Compound; Symmetry; System; Theory; Remark; Result
Zn3BeS4; R3m, #160; +2.4% uniaxial strain along [1-100], other dimensions held; PBEsol; -; static dielectric constant 9.0
AlB2-type scandium diboride; -; -0.8% biaxial strain in the (0001) plane; PET-OMat-S (machine-learned potential); without LO-TO splitting; highest zone-center phonon frequency 788 cm-1
Al5P2AsBi2; C2; -; r2SCAN+SOC; -; formation energy -0.35 eV/atom
Sc4CN; P2/m, #10; -; PBEsol; -; volume 16.6 Å³/atom